First-principles data

## the reaction Co(CO)4* → Co(CO)3* + CO* on Si-terminated CoSi2(111) precovered with 16.1 Si per nm², 1.12 nm² cell
rev-vdW-DF2 results
remark: the barrier may be too high, as the path starts above the reactants' lowest state
breaking Co-C bond distance at the TS: 3.03 Å
magnitude of the TS imaginary frequency with the slab atoms held fixed: 46 1/cm
net adsorbate charge at the transition state from Bader analysis: -0.68 e
ZPE correction to the forward barrier: -0.04 eV

## Co(CH₂CHCH)* ⟶ Co* + CH₂CHCH* dissociation on the mixed Al/Co-terminated (110) facet of CoAl
rev-vdW-DF2 results
remark: the program warned about an electronic state
breaking Co-C bond distance at the TS: 2.50 Å
magnitude of the TS imaginary frequency with the slab atoms held fixed: 61 1/cm
net adsorbate charge at the transition state from Bader analysis: -1.27 e
ZPE correction to the forward barrier: 0.01 eV

## reaction CoCp(CO)2* → CoCp(CO)* + CO* on Co(0001)
rev-vdW-DF2 results
breaking Co-C bond distance at the TS: 2.24 Å
magnitude of the TS imaginary frequency with the slab atoms held fixed: 87 1/cm
net adsorbate charge at the transition state from Bader analysis: -0.87 e
ZPE correction to the forward barrier: -0.03 eV

## reaction CoCp(CO)2* → CoCp(CO)* + CO* on Co/Si-terminated CoSi(100)
rev-vdW-DF2 results
breaking Co-C bond distance at the TS: 2.40 Å
magnitude of the TS imaginary frequency with the slab atoms held fixed: 59 1/cm
net adsorbate charge at the transition state from Bader analysis: -0.46 e
ZPE correction to the forward barrier: -0.07 eV